| Crystal | System | Theory | Remark | Result |
|---|---|---|---|---|
| amorphous InGaZnO4 | O atom (neighbours Ga at 1.81 Å (which has 4 O), Zn at 1.86 Å (3 O), Zn at 2.03 Å (4 O); 3.14 Å from the defect) at an O vacancy (charge 0; the missing O was bonded to 1 In, 1 Ga and 1 Zn; nearest metals In at 1.6 Å, Ga at 1.7 Å, Zn at 2.2 Å, Zn at 3.0 Å and Ga at 3.6 Å) | r2SCAN ΔSCF | not checked against measurements; a learned potential made the glass | core-level O 1s binding-energy shift (relative to its element's mean in the defect-free film) -0.23 eV |
| surface reaction Ta(CH3CH(CH2)CH3)F4(ads) → Ta(CH3C(CH2)CH3)F4(ads) + H(ads) on Al-terminated Al3Ta(110) | - | harmonic transition-state theory on rev-vdW-DF2 | this method missed its lab check on barriers; the barrier may be too low, as DFT didn't follow the whole path | log10 of the forward rate constant in s⁻¹ (200 °C) 8.5; log10 of the forward rate constant in s⁻¹ (300 °C) 9.3; log10 of the forward rate constant in s⁻¹ (400 °C) 9.8; log10 of the backward rate constant in s⁻¹ (300 °C, per site at unit coverages) 12.3 |
| electron-attachment-induced dissociation of gaseous VO into V⁻ and a neutral oxygen atom | - | r2SCAN-D4//ωB97X-D3(BJ) | not checked against measurements | thermochemical threshold energy at 0 K 6.22 eV |
| C2H5(ads) → CH3CH(ads) + H(ads) on tetragonal MoSi2(110) (Mo/Si termination) | - | harmonic transition-state theory on rev-vdW-DF2 | this method missed its lab check on barriers | log10 of the forward rate constant in s⁻¹ (200 °C) 9.0; log10 of the forward rate constant in s⁻¹ (300 °C) 9.7; log10 of the forward rate constant in s⁻¹ (400 °C) 10.3; log10 of the backward rate constant in s⁻¹ (300 °C, per site at unit coverages) 7.1 |
| amorphous Ga2O3 | Ga atom (bonded to 5 O at 1.85 to 2.12 Å), pristine, quenched model 1 | HSE06 on r2SCAN geometries | such values missed their lab check; a learned potential made the glass | quadrupole coupling C_Q of ⁷¹Ga -22.5 MHz |
| a shorted capacitor of wurtzite AlN (0001) between N-ended HfN(111) electrodes | 8 cation planes thick, rock-salt HfN strained to fit the film, abrupt single-domain model | PBEsol on r2SCAN+rVV10 geometries | not checked against measurements | out-of-plane electric field in the film (negative if it opposes the polarization) 9.0 MV/cm |
| β-Si3N4 | boron incorporated on the silicon sublattice complexed with oxygen incorporated on the nitrogen sublattice, charge -1, spin 1/2, on the N site with 3 Si at a mean 1.74 Å, about C1 symmetry, nucleus: N with 1 B at 1.54 Å and 2 Si at 1.70 to 1.71 Å, 1.54 Å from the atom with the most spin | HSE06 hybrid DFT | this charge is never the stable one | net p spin on the atom (in its PAW sphere) 0.006 electrons |
| a free-standing (-111) film of 6 cation layers cut from monoclinic (P21/c) HfO2 | bare, doped with 1 La for Hf and 1 interstitial H per 44 Å² cell, dopants in the outermost cation layer | r2SCAN on r2SCAN+rVV10 geometries | not checked against measurements | solution energy (taking up hexagonal La2O3 and H2O and giving off monoclinic HfO2) -1.861 eV per La; change on doping in the vacuum-level step (face near the dopants minus far face) -1.39 eV |
| gas-phase dissociative electron attachment e⁻ + SiMe2(OSiH3) → SiMe2 + SiH3O⁻ | - | ωB97M-V//ωB97X-D3(BJ) | not checked against measurements | thermochemical threshold energy at 0 K 1.22 eV |
| theta-phase CuAl2, (112)[1-10] symmetric tilt GB, Si on Cu site | solute coverage of one atom per 0.83 nm² | RPBE | not checked against measurements | segregation energy from a substitutional site in bulk CuAl2 (negative if bound) (most stable site) 0.23 eV |
| gaseous bis(benzene)molybdenum (Mo(C6H6)2) | Mo atom (bonded to 12 C), isolated molecule | RPBE ΔSCF on r2SCAN+rVV10 geometries | its lab check passed, but lacked some of these elements; less sure for a transition metal in a compound | core-level Mo 3d5/2 binding-energy shift (relative to Mo bonded to 6 C in gaseous hexacarbonylmolybdenum) -2.26 eV |
| CH3N adsorbed on Ru(0001) | - | r2SCAN+rVV10//rev-vdW-DF2 | the same calculation in rev-vdW-DF2 missed its lab check | formation energy (against CH4(g), NH3(g) and H2(g)) -0.10 eV |
| OH-terminated amorphous SiO2 (4.1 OH nm⁻²) | band of the Si-O stretch of OH bonded to Si (mixed with the bend of OH bonded to Si; motion of the slab's own bonds; the highest in wavenumber of 3 such; one mode per cell) at the reacting site after the step O-SiHCl2* + H2O → O-SiHCl(OH)* + HCl (earlier: SiHCl3 binds at O-H and loses Cl as HCl), slab model with a cell area of 1.5 nm² | rev-vdW-DF2 | such values missed their lab check in r2SCAN+rVV10; one small patch, and a learned potential made the glass; the product may have lower forms | harmonic wavenumber 1001 cm-1 |
| bare amorphous HfO2 | tetrakis(ethylmethylamido)hafnium adsorbed, 1.19 nm² cell, gas at 10 Pa | transition-state theory on ωB97M-V//r2SCAN+rVV10 | not checked against measurements; crowded by its periodic images; one patch of a glass that a learned potential made; the adsorbed molecule has a nearly broken bond | log10 of the equilibrium fractional coverage by the intact molecule, ignoring reactions (250 °C) 0.0 |
| bare anatase TiO2(101) | surface O atom (bonded to 3 Ti, and to Hf of the adsorbate; 1.2 Å below the adsorbate-free surface's top heavy atom; one of 2 alike) beside the adsorbed product of the step HfCl3* → HfCl2* + Cl* (earlier: HfCl4 dissociates at its bond to Cl), coverage 0.86 per nm² | r2SCAN on r2SCAN+rVV10 geometries | the product may have lower forms | Bader charge of O (ground state) -1.29 e; Bader charge of O (with the core hole, counting its charge) -0.82 e; range of the initial-state O 1s shifts over the like atoms (highest less lowest) 0.19 eV |
| non-crystalline In–Ga–Zn oxide with [In]:[Ga]:[Zn] = 1:1:4 | Zn atom (with a share of the trapped electrons; neighbours O at 1.96, 2.09 and 2.19 Å; nearest metal Ga at 2.57 Å; 1.72 Å from the defect) at an O vacancy (charge 0; the missing O was bonded to 1 In, 1 Ga and 2 Zn; nearest metals Ga at 1.6 Å, Zn at 1.7 Å, In at 2.4 Å, Zn at 2.6 Å and Zn at 3.3 Å) | HSE06 on r2SCAN geometries | such values missed their lab check; a learned potential made the glass | quadrupole coupling C_Q of ⁶⁷Zn -24.8 MHz; field-gradient asymmetry η 0.68 |
| reaction Ti(cyclo[CCHCHCHCH])(N(CH3)2)3* → Ti(N(CH3)2)3* + cyclo[CCHCHCHCH]* on Si-terminated C54-TiSi2(111) | - | harmonic transition-state theory on RPBE//rev-vdW-DF2 | the surface itself rearranges; DFT didn't follow the whole path | log10 of the forward rate constant in s⁻¹ (200 °C) 0.9; log10 of the forward rate constant in s⁻¹ (300 °C) 2.9; log10 of the forward rate constant in s⁻¹ (400 °C) 4.3; log10 of the backward rate constant in s⁻¹ (300 °C, per site at unit coverages) 3.6 |
| gaseous ZrF4(NHMe2)⁻ | doublet, anion of: (dimethylamine)tetrafluorozirconium | ωB97X-D3(BJ) | the ion is at best metastable | highest Hirshfeld spin population on one F atom 0.04; Hirshfeld spin population on the dimethylamine ligand 0.09 |
| non-crystalline In–Ga–Zn oxide with [In]:[Ga]:[Zn] = 3:1:1 | In atom (with a share of the trapped electrons; neighbours O at 2.11, 2.16, 2.26 and 2.28 Å; nearest metal In at 2.72 Å; 4.43 Å from the defect) at interstitial H (charge -1; as a hydroxyl; nearest metals Ga at 2.3 Å, In at 2.5 Å, In at 2.5 Å, In at 2.8 Å and Ga at 2.9 Å) | r2SCAN ΔSCF | not checked against measurements; a learned potential made the glass; it may ionize in a larger cell; metals trap two of the electrons, and in HSE06 such forms are almost never as stable as charge +1; includes a lasting rearrangement of the glass; without the cell's charged background, about 0.2 eV higher per unit of positive charge | core-level In 3d binding-energy shift (relative to its element's mean in the defect-free film) -0.42 eV |
| Σ19 (532)[-111] symmetric tilt grain boundary in bcc Nb | - | r2SCAN + Landauer transport | this method missed its lab check; may depend on the cell's size | specific resistance 0.589 fΩ m²; mean electron reflection probability 52.5 %; Landauer conductance per area 0.8926 ×10¹⁵ S/m² |
| initially clean amorphous Al2O3 after adsorption of 7.2 HF/nm² | in-plane supercell area: 1.11 nm2 | rev-vdW-DF2//r2SCAN+rVV10 | a rebuilt layer, which a real surface needn't reach; one patch of a glass that a learned potential made | shift of the vacuum level from the unmodified surface (against the potential deep in the slab) 0.51 eV |
| aqueous cleavage of the Si-H bond of Si-H on the dimer of a nine-atom cage cut from Si(100) and capped with H (a cluster model of silicon) by OH⁻ | microsolvated by 3 extra waters, 1 mol/L etchant, associative route | ωB97M-V/SMD//B3LYP-D4 | this method missed its lab check | gas-phase electronic part of the Gibbs energy barrier at 25 °C -87.9 kJ/mol; continuum solvation part of the Gibbs energy barrier at 25 °C 96.3 kJ/mol; zero-point part of the Gibbs energy barrier at 25 °C 5.8 kJ/mol; thermal enthalpy part of the Gibbs energy barrier at 25 °C -2.5 kJ/mol; entropic (-TΔS) part of the Gibbs energy barrier at 25 °C 60.4 kJ/mol |
| free pair of neutral helium and yttrium atoms | zero of energy at infinitely separated atoms, lowest electronic state obtained | scalar-relativistic PBE0 | not checked against measurements | interaction energy (0.3 Å apart) 705.3 eV; interaction energy (0.35 Å apart) 510.4 eV; interaction energy (0.4 Å apart) 377.0 eV; interaction energy (0.45 Å apart) 281.3 eV; interaction energy (0.5 Å apart) 211.8 eV; interaction energy (0.6 Å apart) 124.5 eV |
| gas-phase ion-pair formation e⁻ + SnH2(OMe2) → SnH(OMe2)⁺ + H⁻ + e⁻ | - | PBE0-D3(BJ)//ωB97X-D3(BJ) | not checked against measurements | thermochemical threshold energy at 0 K 8.06 eV |